Computed values

According to a symmetry test for polarity (on r2SCAN's structure), Mg5Mo6O15 (I-4m2, no. 119) has an ideal switching field of 0 MV/cm.
According to a switching path (energies and Berry phases in r2SCAN), Hf2O5Sr (Amm2, no. 38) has an ideal switching field of 9.6 MV/cm.
At the a switching path (energies and Berry phases in r2SCAN) level, Ba2MoO5 (Pna2_1, no. 33) shows an ideal switching field of 2.6 MV/cm.